DFT results

According to r²SCAN, a free-standing [110] nanowire (d = 0.8 nm) of tantalum monoarsenide [#109] (14 atoms per unit cell, composition Ta₇As₇, T = 300 K, transport along the wire axis) (remark: not checked against measurements; partly reconstructed from the ideal cut) has a ballistic conductance (Fermi level shifted by -0.2 eV) of 1.57 G₀, a ballistic conductance (Fermi level shifted by -0.1 eV) of 1.17 G₀, a ballistic conductance (Fermi level shifted by +0.1 eV) of 2.28 G₀ and a ballistic conductance (Fermi level shifted by +0.2 eV) of 2.85 G₀.
According to PBEsol on rescaled r²SCAN geometries, a free-standing [110] nanowire (d = 0.46 nm) of PtAl intermetallic [#198] (8 atoms per unit cell, composition Al₄Pt₄, T = 300 K, transport along the wire axis) (remark: not checked against measurements; partly reconstructed from the ideal cut) has a ballistic conductance (Fermi level shifted by -0.2 eV) of 2.63 G₀, a ballistic conductance (Fermi level shifted by -0.1 eV) of 0.413 G₀, a ballistic conductance (Fermi level shifted by +0.1 eV) of 0.468 G₀ and a ballistic conductance (Fermi level shifted by +0.2 eV) of 1.87 G₀.
According to r²SCAN, a free-standing [010] nanowire (d = 0.85 nm) of titanium monosilicide [#62] (14 atoms per unit cell, composition Ti₇Si₇, T = 300 K, transport along the wire axis) (remark: not checked against measurements; magnetic here, unlike the bulk, perhaps spuriously) has a ballistic conductance (Fermi level shifted by -0.2 eV) of 2.29 G₀, a ballistic conductance (Fermi level shifted by -0.1 eV) of 3.47 G₀, a ballistic conductance (Fermi level shifted by +0.1 eV) of 2.18 G₀ and a ballistic conductance (Fermi level shifted by +0.2 eV) of 2.30 G₀.
According to PBEsol on rescaled r²SCAN geometries, a free-standing [2-1-10] nanowire (d = 1.51 nm) of ruthenium metal [#194] (36 atoms/cell, 300 K, I ∥ wire axis) (remark: not checked against measurements; functionals differ widely on its moments; its moments gain little, and may vanish with more k-points; the k-mesh may miscount a channel) has a ballistic conductance (Fermi level shifted by -0.2 eV) of 33.9 G₀, a ballistic conductance (Fermi level shifted by -0.1 eV) of 35.3 G₀, a ballistic conductance (Fermi level shifted by +0.1 eV) of 30.5 G₀ and a ballistic conductance (Fermi level shifted by +0.2 eV) of 27.8 G₀.
According to PBEsol on rescaled r²SCAN geometries, a free-standing [10-10] nanowire (d = 0.97 nm) of tungsten monocarbide [#187] (36 atoms per unit cell, composition W₁₈C₁₈, T = 300 K, transport along the wire axis) (remark: not checked against measurements; a slightly lower magnetic state may exist) has a ballistic conductance (Fermi level shifted by -0.2 eV) of 3.36 G₀, a ballistic conductance (Fermi level shifted by -0.1 eV) of 1.86 G₀, a ballistic conductance (Fermi level shifted by +0.1 eV) of 3.81 G₀ and a ballistic conductance (Fermi level shifted by +0.2 eV) of 2.50 G₀.
According to PBEsol on rescaled r²SCAN geometries, a free-standing [100] nanowire (d = 0.44 nm) of wolfram [#229] (3 atoms/cell, 300 K, I ∥ wire axis) (remark: not checked against measurements) has a ballistic conductance (Fermi level shifted by -0.2 eV) of 2.22 G₀, a ballistic conductance (Fermi level shifted by -0.1 eV) of 3.01 G₀, a ballistic conductance (Fermi level shifted by +0.1 eV) of 2.66 G₀ and a ballistic conductance (Fermi level shifted by +0.2 eV) of 3.36 G₀.
According to PBEsol on rescaled r²SCAN geometries, a free-standing [111] nanowire (d = 1.06 nm) of metallic rhodium [#225] (42 atoms/cell, 300 K, I ∥ wire axis) (remark: not checked against measurements; functionals differ widely on its moments; the k-mesh may miscount a channel) has a ballistic conductance (Fermi level shifted by -0.2 eV) of 8.41 G₀, a ballistic conductance (Fermi level shifted by -0.1 eV) of 7.10 G₀, a ballistic conductance (Fermi level shifted by +0.1 eV) of 6.63 G₀ and a ballistic conductance (Fermi level shifted by +0.2 eV) of 6.53 G₀.
At the RPBE on rescaled r²SCAN geometries level, a free-standing 1.69 nm diameter [100] nanowire of Mo [Im-3m] (45 atoms per repeat, 300 K, current along the wire) (remark: not checked against measurements) shows a ballistic conductance (Fermi level shifted by -0.2 eV) of 26.5 G₀, a ballistic conductance (Fermi level shifted by -0.1 eV) of 31.1 G₀, a ballistic conductance (Fermi level shifted by +0.1 eV) of 31.0 G₀ and a ballistic conductance (Fermi level shifted by +0.2 eV) of 31.1 G₀.
At the r²SCAN level, a free-standing [001] nanowire (d = 0.78 nm) of titanium monoaluminide [#123] (indices of the four-atom cell, 12 atoms per repeat, as Al6Ti6, 300 K, current along the wire) (remark: not checked against measurements; magnetic here, unlike the bulk, perhaps spuriously; gapped, so only thermal carriers conduct and the value is very unsure) shows a ballistic conductance of 0.498 G₀, a ballistic conductance per cross-sectional area of 0.0813 ×10¹⁵ S/m², a ratio to the bulk's ballistic conductance per area of 0.114 and a ratio to the bulk's conductivity (at the same constant relaxation time) of 0.0539.
According to RPBE on rescaled r²SCAN geometries, a free-standing 0.46 nm diameter [100] nanowire of RhSi [P213] (6 atoms per repeat, as Rh3Si3, 300 K, current along the wire) (remark: not checked against measurements; partly reconstructed from the ideal cut) has a ballistic conductance of 3.00 G₀, a ballistic conductance per cross-sectional area of 1.38 ×10¹⁵ S/m², a ratio to the bulk's ballistic conductance per area of 13.5 and a ratio to the bulk's conductivity (at the same constant relaxation time) of 26.8.
According to r²SCAN, a free-standing [100] nanowire (d = 0.79 nm) of tantalum metal [#229] (9 atoms/cell, 300 K, I ∥ wire axis) (remark: not checked against measurements; magnetic here, unlike the bulk, perhaps spuriously; functionals differ widely on its moments; its moments gain little, and may vanish with more k-points) has a ballistic conductance of 10.2 G₀, a ballistic conductance per cross-sectional area of 1.60 ×10¹⁵ S/m², a ratio to the bulk's ballistic conductance per area of 0.909, a ratio to the bulk's conductivity (at the same constant relaxation time) of 0.767 and a share of the ballistic conductance in the majority spin channel of 43 %.
According to RPBE on rescaled r²SCAN geometries, a free-standing [110] nanowire (d = 0.49 nm) of copper dialuminide [#140] (11 atoms per unit cell, composition Al₇Cu₄, T = 300 K, transport along the wire axis) (remark: not checked against measurements; partly reconstructed from the ideal cut) has a ballistic conductance of 2.73 G₀, a ballistic conductance per cross-sectional area of 1.09 ×10¹⁵ S/m², a ratio to the bulk's ballistic conductance per area of 1.24 and a ratio to the bulk's conductivity (at the same constant relaxation time) of 0.821.
According to RPBE on rescaled r²SCAN geometries, a free-standing [110] nanowire (d = 0.48 nm) of ruthenium monosilicide [#221] (6 atoms per unit cell, composition Ru₃Si₃, T = 300 K, transport along the wire axis) (remark: not checked against measurements; gapped, so only thermal carriers conduct and the value is very unsure) has a ballistic conductance of 0.315 G₀, a ballistic conductance per cross-sectional area of 0.132 ×10¹⁵ S/m², a ratio to the bulk's ballistic conductance per area of 0.300 and a ratio to the bulk's conductivity (at the same constant relaxation time) of 0.0559.
According to PBEsol, a free-standing [110] nanowire (d = 0.46 nm) of platinum [#225] (3 atoms/cell, 300 K, I ∥ wire axis) (remark: not checked against measurements; functionals differ widely on its moments; its moments gain little, and may vanish with more k-points) has a ballistic conductance (Fermi level shifted by -0.2 eV) of 5.06 G₀, a ballistic conductance (Fermi level shifted by -0.1 eV) of 5.58 G₀, a ballistic conductance (Fermi level shifted by +0.1 eV) of 5.34 G₀ and a ballistic conductance (Fermi level shifted by +0.2 eV) of 5.21 G₀.
According to PBEsol on rescaled r²SCAN geometries, a free-standing [100] nanowire (d = 2.11 nm) of aluminium [#225] (88 atoms/cell, 300 K, I ∥ wire axis) (remark: not checked against measurements; the k-mesh may miscount a channel) has a ballistic conductance of 47.2 G₀, a ballistic conductance per cross-sectional area of 1.03 ×10¹⁵ S/m², a ratio to the bulk's ballistic conductance per area of 0.666 and a ratio to the bulk's conductivity (at the same constant relaxation time) of 0.534.
At the PBEsol on rescaled r²SCAN geometries level, a free-standing [100] nanowire (d = 0.78 nm) of cobalt monosilicide [#198] (20 atoms per unit cell, composition Co₁₀Si₁₀, T = 300 K, transport along the wire axis) (remark: not checked against measurements; functionals differ widely on its moments) shows a ballistic conductance (Fermi level shifted by -0.2 eV) of 2.58 G₀, a ballistic conductance (Fermi level shifted by -0.1 eV) of 1.56 G₀, a ballistic conductance (Fermi level shifted by +0.1 eV) of 2.63 G₀ and a ballistic conductance (Fermi level shifted by +0.2 eV) of 2.30 G₀.
At the PBEsol on rescaled r²SCAN geometries level, a free-standing [010] nanowire (d = 0.43 nm) of nickel monosilicide [#62] (4 atoms per unit cell, composition Ni₂Si₂, T = 300 K, transport along the wire axis) (remark: not checked against measurements) shows a ballistic conductance (Fermi level shifted by -0.2 eV) of 1.80 G₀, a ballistic conductance (Fermi level shifted by -0.1 eV) of 0.316 G₀, a ballistic conductance (Fermi level shifted by +0.1 eV) of 0.347 G₀ and a ballistic conductance (Fermi level shifted by +0.2 eV) of 2.04 G₀.
At the PBEsol + non-self-consistent spin-orbit coupling on rescaled r²SCAN geometries level, a free-standing [110] nanowire (d = 1.25 nm) of niobium monophosphide [#109] (36 atoms per unit cell, composition Nb₁₈P₁₈, T = 300 K, transport along the wire axis) (remark: not checked against measurements; partly reconstructed from the ideal cut; functionals differ widely on its moments; its moments gain little, and may vanish with more k-points; the k-mesh may miscount a channel) shows a ballistic conductance of 2.60 G₀, a ballistic conductance per cross-sectional area of 0.168 ×10¹⁵ S/m², a ratio to the bulk's ballistic conductance per area of 2.60 and a ratio to the bulk's conductivity (at the same constant relaxation time) of 0.716.
At the PBEsol on rescaled r²SCAN geometries level, a free-standing 1.26 nm diameter [100] nanowire of MoSi2 [I4/mmm] (30 atoms per repeat, as Mo10Si20, 300 K, current along the wire) (remark: not checked against measurements) shows a ballistic conductance of 5.31 G₀, a ballistic conductance per cross-sectional area of 0.330 ×10¹⁵ S/m², a ratio to the bulk's ballistic conductance per area of 2.80 and a ratio to the bulk's conductivity (at the same constant relaxation time) of 1.44.
According to r²SCAN, a free-standing [2-1-10] nanowire (d = 1.14 nm) of tantalum mononitride [#187] (28 atoms per unit cell, composition Ta₁₄N₁₄, T = 300 K, transport along the wire axis) (remark: not checked against measurements; magnetic here, unlike the bulk, perhaps spuriously) has a ballistic conductance of 4.99 G₀, a ballistic conductance per cross-sectional area of 0.376 ×10¹⁵ S/m², a ratio to the bulk's ballistic conductance per area of 10.5, a ratio to the bulk's conductivity (at the same constant relaxation time) of 13.3 and a share of the ballistic conductance in the majority spin channel of 50 %.
According to r²SCAN, a free-standing 1.03 nm diameter [110] nanowire of Ag [Fm-3m] (14 atoms per repeat, 300 K, current along the wire) (remark: not checked against measurements) has a ballistic conductance (Fermi level shifted by -0.2 eV) of 9.97 G₀, a ballistic conductance (Fermi level shifted by -0.1 eV) of 9.99 G₀, a ballistic conductance (Fermi level shifted by +0.1 eV) of 10.0 G₀ and a ballistic conductance (Fermi level shifted by +0.2 eV) of 10.3 G₀.
At the PBEsol on rescaled r²SCAN geometries level, a free-standing [111] nanowire (d = 0.44 nm) of ruthenium monoaluminide [#221] (6 atoms per unit cell, composition Al₃Ru₃, T = 300 K, transport along the wire axis) (remark: not checked against measurements) shows a ballistic conductance (Fermi level shifted by -0.2 eV) of 3.54 G₀, a ballistic conductance (Fermi level shifted by -0.1 eV) of 2.62 G₀, a ballistic conductance (Fermi level shifted by +0.1 eV) of 1.93 G₀ and a ballistic conductance (Fermi level shifted by +0.2 eV) of 2.13 G₀.
According to PBEsol on rescaled r²SCAN geometries, a free-standing [100] nanowire (d = 0.81 nm) of niobium monoarsenide [#109] (10 atoms per unit cell, composition Nb₅As₅, T = 300 K, transport along the wire axis) (remark: not checked against measurements; very sensitive to the Fermi level) has a ballistic conductance (Fermi level shifted by -0.2 eV) of 3.04 G₀, a ballistic conductance (Fermi level shifted by -0.1 eV) of 2.05 G₀, a ballistic conductance (Fermi level shifted by +0.1 eV) of 3.73 G₀ and a ballistic conductance (Fermi level shifted by +0.2 eV) of 3.98 G₀.
According to r²SCAN, a free-standing [110] nanowire (d = 1.34 nm) of nickel disilicide [#225] (41 atoms per unit cell, composition Ni₁₄Si₂₇, T = 300 K, transport along the wire axis) (remark: not checked against measurements) has a ballistic conductance of 7.95 G₀, a ballistic conductance per cross-sectional area of 0.440 ×10¹⁵ S/m², a ratio to the bulk's ballistic conductance per area of 0.798 and a ratio to the bulk's conductivity (at the same constant relaxation time) of 0.767.